First-principles data

Task: estimate the PW91 result for ZrSiC2 in P3m1 (-1.2% uniaxial strain along [11-20]) (remark: doubtful).
Answer: CBM effective mass 0.23 m_e

Q: What does r2SCAN meta-GGA give for ordered Sn0.5Ge0.25Si0.25 in P-4m2 (remark: doubtful: the gap is so narrow that the bands may be inverted)?
A: The CBM effective mass is 0.11 m_e.

Q: What does DFT (PBEsol) give for La2O2Te in I4/mmm (+4.5% biaxial strain in the (001) plane) (remark: doubtful)?
A: The CBM effective mass is 1.71 m_e.

Task: estimate the DFT-LDA result for zinc-blende AlAs in F-43m (+1% uniaxial strain along [001], other dimensions held) (remark: doubtful).
Answer: CBM effective mass 0.32 m_e
When unstrained AlAs (F-43m) is measured, the electron mass is 0.71 m_e (density-of-states, X minimum).

Task: estimate the WC result for antifluorite dilithium selenide in Fm-3m (at 8 GPa).
Answer: CBM effective mass 0.34 m_e

Q: What does DFT-LDA give for AlBP2 in P3m1 (+1% biaxial strain in the (11-20) plane, other dimensions held) (remark: doubtful: the gap is so narrow that the bands may be inverted)?
A: The CBM effective mass is 0.28 m_e.

Q: What does r2SCAN meta-GGA give for ordered Mg0.5Hg0.5S in P-4m2 (+2% biaxial strain in the (001) plane, other dimensions held)?
A: The CBM effective mass is 0.18 m_e.

Task: estimate the DFT (PBEsol) result for SrMg2N2 in P-3m1 (on the lattice of CaMg2N2).
Answer: CBM effective mass 0.49 m_e

Q: What does PBE+D3 give for ordered Mg0.25Cd0.75Te in P-43m?
A: The CBM effective mass is 0.10 m_e.

Task: estimate the DFT (PBEsol) result for dimagnesium silicate in Fd-3m (+2.4% uniaxial strain along [001], other dimensions held).
Answer: CBM effective mass 0.38 m_e

Q: What does DFT (PBE) give for argutite (germanium oxide) (at 6 GPa)?
A: The CBM effective mass is 0.22 m_e.

Q: What does GLLB-SC give for InGa2AlAs4 in P-4m2?
A: The CBM effective mass is 0.06 m_e.

Q: What does WC give for BaPb3Se4 in Pm-3m?
A: The CBM effective mass is 0.12 m_e.

Q: What does rSCAN give for 3C-SiC in F-43m (+2.4% uniaxial strain along [110], other dimensions held) (remark: doubtful: differences from other cells or methods may come from unequal k-meshes, smearings or other settings)?
A: The CBM effective mass is 0.30 m_e.
In experiments on unstrained SiC (zincblende, F-43m), the electron mass is 0.31 m_e.

Q: What does DFT (PBE) give for ordered In0.5Al0.5P in P-4m2 (on the lattice of GaAlP2)?
A: The CBM effective mass is 0.32 m_e.

Task: estimate the DFT (PBE) result for anatase (titanium(IV) oxide).
Answer: CBM effective mass 0.61 m_e
In the lab, it shows an electron mass of 1 m_e (anatase, approximate).

Q: What does DFT-LDA give for cubic boron monophosphide (+2.4% biaxial strain in the (001) plane, other dimensions held)?
A: The CBM effective mass is 0.32 m_e.
As measured, unstrained BP (zincblende, F-43m) has an electron mass of 0.67 m_e (300 K).

Q: What does SCAN give for NaPCO in R3m?
A: The CBM effective mass is 1.38 m_e.

Q: What does DFT-LDA give for YScGa2N4 in P4mm (remark: doubtful)?
A: The CBM effective mass is 0.24 m_e.

Task: estimate the DFT (PBEsol) result for zincblende cadmium(II) sulfide in F-43m (+2.4% biaxial strain in the (001) plane, other dimensions held).
Answer: CBM effective mass 0.10 m_e
When unstrained CdS (hexagonal, P63mc) is measured, the electron mass is 0.21 m_e.

Q: What does DFT (PBE) give for indium monophosphide?
A: The CBM effective mass is 0.05 m_e.
As measured, it has an electron mass of 0.075 m_e (300 K).

Q: What does WC give for B2NP in Pmc2_1?
A: The CBM effective mass is 0.38 m_e.

Task: estimate the r2SCAN meta-GGA result for zincblende aluminum monophosphide in F-43m (at 1 GPa).
Answer: CBM effective mass 0.32 m_e

Q: What does DFT (PBE) give for cubic dirubidium selenide?
A: The CBM effective mass is 0.32 m_e.

Q: What does DFT-LDA give for zinc monoxide (+3.6% biaxial strain in the (0001) plane, other dimensions held)?
A: The CBM effective mass is 0.13 m_e.
As measured, unstrained ZnO (wurtzite, P63mc) has an electron mass of 0.27 m_e.

Task: estimate the PW91 result for ordered Ga0.5Al0.5P in P-4m2 (remark: doubtful).
Answer: CBM effective mass 0.35 m_e

Task: estimate the WC result for hafnium(IV) silicate in I4_1/amd (at 3 GPa) (remark: doubtful).
Answer: CBM effective mass 3.30 m_e

Task: estimate the PBE+D3 result for B2PSb in R3m (+3% uniaxial strain along [0001], other dimensions held) (remark: doubtful: the gap is so narrow that the bands may be inverted).
Answer: CBM effective mass 0.33 m_e

Task: estimate the PW91 result for Ga2AlAs3 in I-4m2.
Answer: CBM effective mass 0.06 m_e

Task: estimate the DFT (PBE) result for CaZn2As2 in P-3m1 (at 2 GPa).
Answer: CBM effective mass 0.22 m_e

Task: estimate the WC result for CaMg2Sb2 in P-3m1 (-1.5% biaxial strain in the (0001) plane).
Answer: CBM effective mass 0.30 m_e

Q: What does DFT (PBEsol) give for rocksalt potassium hydride?
A: The CBM effective mass is 0.50 m_e.